In experiments on PtLa (Cmcm), the formation enthalpy is -199 kJ/mol (298 K, high temperature calorimetry). At the B3LYP level, PtLa [Cmcm] shows a formation energy of -1.48 eV per atom.
According to GGA-PBE, ScSI [Pmmn] has a formation energy of -1.66 eV per atom.